| crystal | symmetry | functional | largest atomic spin magnetic moment [μB] |
|---|---|---|---|
| calcium manganese antimonide (CaMnSb2) | P4/nmm, No. 129 | HSE06 | 4.286 |
| manganese rhodium tungsten oxide (MnRh2WO8) | Cmmm, No. 65 | HSE06 | 3.080 |